Formula; Space group; experimental value; Functional; Result
TlInCl2; Pnma; -; G₀W₀@r²SCAN (with r²SCAN's spin-orbit coupling added); "computed G0W0+SOC direct band gap 2.97 eV; lowest direct bandgap relative to the fundamental bandgap (one-shot GW with spin-orbit interaction) 0.11 eV"
Sn (elemental tin); Pmma; Sn (grey, Fd-3m): formation enthalpy = -2.09 kJ/mol, or -0.0217 eV/atom (298 K, relative to white Sn); r2SCAN; enthalpy of formation 0.1 eV atom⁻¹
Co5B2P; I4/mcm; -; PBE; mean atomic volume 9 Å^3/atom
LiBeAs; P4/nmm; -; PBE; computed energy gap 1.0 eV
CoF (cobalt(I) fluoride); Fm-3m; -; r²SCAN+U; "largest atom-resolved magnetic moment 1.94 μB; saturation magnetisation μ_0M_s 0.00 T; Fermi-level spin polarization magnitude 0.0 %; energy gain of the FM state over the most stable alternative spin configuration -5 meV per magnetic atom"
Sr2VO3Cl; Pmmn; -; r²SCAN+U+rVV10; enthalpy of formation -2.9 eV atom⁻¹
Sc2VWC4; P-6m2; -; r2SCAN; "largest atom-resolved magnetic moment 0.15 μB; saturation magnetisation μ_0M_s 0.03 T; Fermi-level spin polarization magnitude 18 %; energy gain of the FM state over the most stable alternative spin configuration 0.0 meV per magnetic atom"
Ba2MnIF5; C2/m; -; HSE06; enthalpy of formation -3.2 eV atom⁻¹
Hg3Te2S; Imm2; -; HSEsol; mean atomic volume 31 Å^3/atom
Bi2Si2O7; P-1; -; r2SCAN; enthalpy of formation -2.3 eV atom⁻¹
CsLaRu2O7; P4/mmm; -; r2SCAN; "mass density 6.00 g/cm3; E_hull (compound itself excluded from the hull) 21 meV atom⁻¹; cohesive energy (E_coh) 5.23 eV atom⁻¹"
K2LiScBr6; Fm-3m; -; r²SCAN+rVV10; enthalpy of formation -1.9 eV atom⁻¹
Co2BS4; Fd-3m; -; PBE; mean atomic volume 13 Å^3/atom
AgPbVO4; P-1; -; r2SCAN; "shear modulus 8.2 GPa; Young's modulus (Y) 21 GPa"
NiAs-type vanadium monophosphide; P6_3/mmc; -; r2SCAN; compression modulus 123 GPa
Mn3CrO4; P-42m; -; r²SCAN+U; mean atomic volume 13 Å^3/atom